Computed values

Calculations on VW2Ge2Si4 [C2/m] with PET-OMAD-S (machine-learned potential) yield a formation energy per atom of -0.34 eV/atom.
Calculations on PtCo3Fe4 [Cmmm] with PBEsol yield a formation energy per atom of 0.00 eV/atom.
With r2SCAN+D3(BJ), we obtain for HfGeTi2O8 [Pmm2] (remark: doubtful: it includes the strain energy of another functional's geometry) a formation energy per atom of -2.91 eV/atom.
Calculations on ScBiO3 [R3c] with LDA yield a formation energy per atom of -2.58 eV/atom.